ordered Hf$_{0.75}$Zr$_{0.25}$N (C2/m) was studied in r²SCAN, where its a-axis length equals 10.63 Å, its b equals 3.201 Å, its lattice parameter c equals 5.556 Å, its density ρ equals 12.18 g/cm^3, its mean nearest-neighbor separation equals 2.247 Å and its interaxial angle β in the conventional cell equals 100.1 °. ordered AlP$_{0.875}$As$_{0.125}$ (Cm) (lattice fixed to that of Ga$_8$P$_7$As) was studied in HSE06@PBE, where its calculated direct gap E$_g$,dir equals 1.262 eV.